Calculated properties

Q: What does r2SCAN+rVV10 give for C4H4KN3O5 (No. 14)?
A: The electron mass (at 2° from a) is 1.9 m_e, the electron mass (at 2° from the normal to the ab plane) is 7.5 m_e and the electron mass (along b) is 20 m_e.

Q: What does r2SCAN+rVV10 give for BiAgKCl6 (No. 5)?
A: The electron mass (along b) is 9.5 m_e, the electron mass (at 8° from [101]) is 12 m_e and the electron mass (at 13° from [10−1]) is 24 m_e.

Task: estimate the r2SCAN+rVV10 result for C11H13F3O7 (No. 4).
Answer: electron mass (normal to the bc plane) 2.7 m_e, electron mass (along b) 2.8 m_e and electron mass (along c) 7.6 m_e

Task: estimate the r2SCAN+U result for Zr9VO20 (P1).
Answer: electron mass (at 5° from c) 15 m_e and electron mass (at 12° from the normal to the ac plane) 19 m_e

Q: What does r2SCAN+rVV10 give for SnMgRb2S4 (No. 82)?
A: The electron mass (in the ab plane) is 0.45 m_e and the electron mass (along c) is 0.51 m_e.

Task: estimate the r2SCAN+rVV10 result for C6H7NO5 (P-1).
Answer: electron mass (at 16° from a) 5.7 m_e and electron mass (at 15° from [101]) 11 m_e

Q: What does r2SCAN give for NaAgCuF6 (P42nm)?
A: The electron mass (in the ab plane) is 1.2 m_e and the electron mass (along c) is 48 m_e.

Q: What does r2SCAN give for K2LiS3C3N3 (No. 33)?
A: The electron mass (along a) is 2.6 m_e, the electron mass (along c) is 3.5 m_e and the electron mass (along b) is 9.9 m_e.